[RPBE] single Ir adatom on a pseudomorphic Ir monolayer on Cu(111) (remark: the same calculation in r2SCAN+rVV10 missed its lab check on metal adatoms; the adatom is partly embedded, or the surface buckles under it; the added element's arrangement is assumed): energy change on adsorbing an isolated atom on the surface (negative if bound) = -4.884 eV
[r²SCAN+rVV10] a single Ag adatom on Ru(0001), with a full layer of H in fcc hollows (remark: this method missed its lab check on metal adatoms): energy change on adsorbing an isolated atom on the surface (negative if bound) = -1.999 eV
[GGA-PBEsol] isolated Mo adatom on Ta(110) whose top layer contains In at a fraction of 1/4 (remark: the same calculation in r2SCAN+rVV10 missed its lab check on metal adatoms; the added element's arrangement is assumed): energy change on adsorbing an isolated atom on the surface (negative if bound) = -5.329 eV
[r²SCAN+rVV10] a single Ru adatom on bare AlN(10-10) (remark: this method missed its lab check on metal adatoms; functionals disagree on its spin): energy change on adsorbing an isolated atom on the surface (negative if bound) = -3.031 eV
[GGA-PBEsol] a single Mo adatom on W(110) (remark: the same calculation in r2SCAN+rVV10 missed its lab check on metal adatoms): energy change on adsorbing an isolated atom on the surface (negative if bound) = -6.302 eV
[RPBE] lone Mo adatom on an Cu-doped Mo(110) surface (1/4 of top-layer sites substituted) (remark: the same calculation in r2SCAN+rVV10 missed its lab check on metal adatoms; the added element's arrangement is assumed): energy change on adsorbing an isolated atom on the surface (negative if bound) = -4.583 eV
[GGA-PBEsol] C/α-Al2O3(0001) (single adatom, clean surface) (remark: not checked against measurements): energy change on adsorbing an isolated atom on the surface (negative if bound) = -2.686 eV
[GGA-PBEsol] single Ir adatom on a pseudomorphic Pt bilayer on Ir(111) (remark: the same calculation in r2SCAN+rVV10 missed its lab check on metal adatoms; functionals disagree on its spin; the added element's arrangement is assumed): energy change on adsorbing an isolated atom on the surface (negative if bound) = -5.068 eV
[r²SCAN+rVV10] single Rh atom adsorbed on the Cl-passivated Si(100)-2×1 surface with one Cl per dimer atom (remark: this method missed its lab check on metal adatoms; the adatom is metastable, as it's lower once it enters or rearranges the surface; it lies within the top layers, so is no ordinary adatom): energy change on adsorbing an isolated atom on the surface (negative if bound) = -4.696 eV
[GGA-PBEsol] F monomer on Ag(111) (remark: not checked against measurements): energy change on adsorbing an isolated atom on the surface (negative if bound) = -3.839 eV
[RPBE] lone Ni adatom on the bare (001) facet of tetragonal W2N (isotypic with β-Mo2N) (remark: the same calculation in r2SCAN+rVV10 missed its lab check on metal adatoms; the adatom is metastable, as it's lower once it enters or rearranges the surface; the surface is metastable, as it has a lower form): energy change on adsorbing an isolated atom on the surface (negative if bound) = -3.911 eV
[r²SCAN+rVV10] single Rh adatom atop a coherently strained Ir monolayer on Rh(111) (remark: this method missed its lab check on metal adatoms; the program warned about an electronic state; the slab's magnetism may be an artefact; the added element's arrangement is assumed): energy change on adsorbing an isolated atom on the surface (negative if bound) = -4.584 eV